DFT results

- KCuTe (P6̄m2, No. 187), (112̄0) face, 11.0 Å thick: HLE16 electron affinity χ 2.60 eV
- CaTiF₆ (Fm3̄m, No. 225), (001) face, 12.3 Å thick: DFT (r2SCAN) electron affinity χ 4.65 eV
- Cu2CdGeSe4 (Pmn21), (110) surface, 10.4 Å film: PBEsol+D3(BJ) electron affinity χ 4.16 eV
- ordered Ge₀.₇₅Si₀.₂₅ (I4̄2d, No. 122), (110) face, 7.9 Å layer with hydrogen surface passivation: r²SCAN+D3(BJ) electron affinity χ 3.12 eV
- ordered Cd₀.₅Hg₀.₅S₀.₅Se₀.₅ (P3m1, No. 156), (112̄0) face, 4.2 Å thick: DFT (r2SCAN) electron affinity χ 3.85 eV
- SiP (R3̄m, No. 166), 2D sheet, thickness of 2 layers: HSE06+D3 electron affinity χ 3.99 eV
- ordered Mg₀.₅Zn₀.₅O (I4₁/amd, No. 141), (001) face, 10.6 Å thick: SCAN electron affinity χ 2.72 eV
- Rb₂SiH₅F (I4mm, No. 107), (100) face, 5.7 Å thick: DFT (PBEsol) electron affinity χ 1.61 eV
- SrAl₂Te₄ (P4/nbm, No. 125), (100) face, 12.3 Å thick: DFT (r2SCAN) electron affinity χ 3.61 eV
- Zr₂TiGeO₈ (Cmmm, No. 65), (100) face, 9.9 Å thick: DFT (r2SCAN) electron affinity χ 6.32 eV
- BeCd₂SeTe₂ (Imm2, No. 44), (010) face, 8.5 Å thick: WC electron affinity χ 3.86 eV
- ordered Ga₀.₈Al₀.₂As (Cm, No. 8), (010) face, 8.1 Å thick: DFT (r2SCAN) electron affinity χ 3.96 eV
- NbGaF₆ (Fm3̄m, No. 225), (001) face, 13.4 Å thick: DFT (PBEsol) electron affinity χ 4.44 eV
- In₂Ga₂BAs₅ (Cm, No. 8), (010) face, 5.9 Å thick: DFT (r2SCAN) electron affinity χ 4.78 eV
- HgIn₄P₄S (R3m, No. 160), (112̄0) face, 6.2 Å thick: DFT (PBEsol) electron affinity χ 4.58 eV
- Na₂PtI₆ (R3̄, No. 148), 2D sheet, 1 layer thick: optB86b-vdW electron affinity χ 4.98 eV